First-principles data

DFT-LDA predicts that GeInSb3Te7 [P3m1, #156] has a volume of 29.9 Å³/atom.